Computed values

Cd2MgS2Te in No. 156 by hybrid DFT (HSE06) => formation energy -0.89 eV/atom
Cd2K2F4BrCl in No. 107 by SevenNet-0 (machine-learned potential) => formation energy -2.11 eV/atom
Pd5Zr in No. 65 by MACE-MPA-0 (machine-learned potential) => formation energy -0.59 eV/atom
SnGa2AuSr in No. 44 by DFT (LDA) => formation energy -0.56 eV/atom
PtMo2Ti in No. 40 by optB88-vdW (remark: doubtful: it includes the strain energy of another functional's geometry) => formation energy -0.37 eV/atom
Ga3P2As in No. 186 by vdW-DF2 => formation energy -0.36 eV/atom
NbPt3 in Pm-3m by DFT (r2SCAN) => formation energy -0.56 eV/atom
KRb2TlCl6 in R-3 by SG4 => formation energy -1.44 eV/atom
AlPtSc in No. 189 by DFT (LDA) (remark: doubtful: it includes the strain energy of another functional's geometry) => formation energy -1.12 eV/atom
Al4NbZr in No. 191 by DFT (r2SCAN) => formation energy -0.35 eV/atom
Rb3FrTeSe in No. 24 by hybrid DFT (HSE06) => formation energy -1.10 eV/atom
CrYO3 in No. 167 by DFT (r2SCAN) (remark: not the ground state) => formation energy -3.15 eV/atom
AlHf4PC2 in No. 187 by TM => formation energy -0.97 eV/atom
Pt3Ru in No. 65 by optB86b-vdW => formation energy 0.06 eV/atom
Al2BaSe2Te2 in No. 66 by r²SCAN+D3(BJ)-ATM => formation energy -1.27 eV/atom
ZrNi2Cu in P4/mmm by OFR2 => formation energy -0.24 eV/atom